First-principles data

1. B2 MnPd, ε_biax = +2.4% in the (001) plane, all other strains zero: TM (remark: not the ground state) computed band gap 0.0 eV [experimental value: unstrained MnPd (P4/mmm): band gap 0 eV (metallic, no gap)]
2. Y3In (space group P4/mmm): PBEsol volume 29 Å³/atom